Computed values

Pt3CaSi (No. 107) was studied in r2SCAN+SOC, where its formation energy equals -1.0 eV atom⁻¹.

Within hybrid DFT (HSE06), AgSbSn (No. 38) (remark: doubtful: it includes the strain energy of another functional's geometry) is found to have a formation energy of 0.1 eV atom⁻¹.

AlGa2B2P5 (No. 8) was studied in hybrid DFT (HSE06), where its formation energy equals -0.4 eV atom⁻¹.

Within DFT (r2SCAN), Ga6P2As3Sb (No. 115) is found to have a formation energy of -0.4 eV atom⁻¹.

Nb2InC (niobium indium carbide) (No. 160) was studied in PET-MAD-S 1.6 (machine-learned potential), where its formation energy equals -0.5 eV atom⁻¹.

Within DFT (r2SCAN), Y4Te3 (No. 166) is found to have a formation energy of -1.3 eV atom⁻¹.

Within DFT (LDA), GaCa3O (No. 221) is found to have a formation energy of -1.6 eV atom⁻¹.

Bi2Mn (No. 58) was studied in hybrid DFT (HSE06) (remark: not the ground state; doubtful: it relaxed to a cell whose proportions differ from the given one's by over 8%), where its formation energy equals 0.0 eV atom⁻¹.